With HSE, we obtain for Bi2GeO5 [Cmc21] a HSE06 minimum same-k energy spacing from the lowest conduction band to the next near the conduction band minimum (up to 5 eV) of 0.78 eV. With G₀W₀@r2SCAN (with r2SCAN's spin-orbit coupling added), we obtain for ordered Cd0.2Zn0.8Se [I-4m2, tetragonal] a calculated min. direct gap (G0W0, incl. SOC) of 2.27 eV and a calculated G0W0+SOC direct–fundamental gap difference of 0.00 eV.